Calculated properties

[PBEsol molecular dynamics] Si(100)-(2×1), with one H on each dimer atom, after adding 2.5 HCl per nm², one impact of a neutral 25 eV Ar atom, normal incidence, impact line 0.89 Å from a H atom 0.8 Å below the top and 0.40 Å from a Si atom 2.1 Å below the top, slab at 0 K (remark: not checked against measurements; one trajectory, not a mean): greatest depth of the Ar (below the host's highest atom, negative above it) = 1.89 Å, greatest recoil energy of any of the slab's atoms = 12.37 eV